{"compound": "cobalt niobate (CoNb2O6)", "space_group": "Pbcn", "method": "revPBE+D3", "remark": "D3 may have made this false", "μ_spin(Co) [μ_B]": 2.46}